DFT results

MgZn7Se8 (#216), Ba-for-Zn substitution (Ba_{Zn}), ordered alloy, Wyckoff position 4b, coordinated by 4 Se at an average distance of 2.47 Å by HSE06 (remark: this charge state isn't settled) → closest barium–selenium distance, charge state +1 2.95 Å, distance of the Ba atom from the lattice site, charge +1 0.82 Å, closest barium–selenium distance, charge state 0 2.95 Å, distance of the Ba atom from the lattice site, charge 0 0.71 Å